{"compound": "Rb2SbBrCl6", "space_group": "P-1, triclinic", "method": "r2SCAN+rVV10", "Rb 4p orbital occupancy per atom": 6.0, "centroid of the occupied Rb 4p PDOS (E_VBM = 0) [eV]": -9.67, "Sb 5s orbital occupancy per atom": 1.3, "centroid of the occupied Sb 5s PDOS (E_VBM = 0) [eV]": -11.11, "Sb 5p orbital occupancy per atom": 2.2, "Br 4p orbital occupancy per atom": 5.7}
{"compound": "TiIrSi", "space_group": "P-62m", "method": "r²SCAN", "λ at the reflectance dip [nm]": 450, "reflectivity at the dip wavelength [%]": 45}
{"compound": "TlC6OF5", "space_group": "P-1, triclinic", "method": "r2SCAN+rVV10", "E above hull [meV atom⁻¹]": 357, "cohesion energy [eV per atom]": 5.18, "density ρ [g/cm3]": 3.89, "formation energy E_f calculated with spin–orbit coupling (SOC) [eV per atom]": -0.863}
{"compound": "Sn2Zr", "space_group": "P6222, hexagonal", "method": "r²SCAN", "Vzz(Zr) [×10²¹ V/m²]": -0.89, "(Vxx − Vyy)/Vzz at the Zr site": 0.50, "size of the Zr NMR quadrupolar coupling CQ [MHz]": 3.81, "max. NQR freq. (Zr) [MHz]": 1.09, "Vzz(Sn) [×10²¹ V/m²]": -12.5, "(Vxx − Vyy)/Vzz at the Sn site": 0.68}
{"compound": "ZnLa4C", "space_group": "C2/c, monoclinic", "method": "r²SCAN", "mean Bader charge on lanthanum atoms [e]": 0.88, "mean Bader charge on zinc atoms [e]": -1.53, "mean Bader charge on carbon atoms [e]": -1.98}
{"compound": "V4Mn2Ba3O14F2", "space_group": "C2/m, monoclinic", "method": "r2SCAN+U", "formation enthalpy [eV per atom]": -2.84}
{"compound": "Zr4UN5", "space_group": "I4/m, tetragonal", "method": "r²SCAN", "plasma frequency ωp [eV]": 3.30, "Fermi-surface rms average of vF [×10⁵ m/s]": 3.62, "ρ0 × λ [×10⁻¹⁶ Ω m²]": 18.2, "ωp,min [eV]": 2.88, "ωp,max [eV]": 4.01, "ρ0λ along the best axis [×10⁻¹⁶ Ω m²]": 12.5}
{"compound": "In4CdI6", "space_group": "P4/mnc, tetragonal", "method": "r2SCAN+rVV10 shifted to the HSE06 gap", "real part of the refractive index at 589 nm with the electric field perpendicular to c": 3.26, "refractive index nc at 589 nm": 3.09}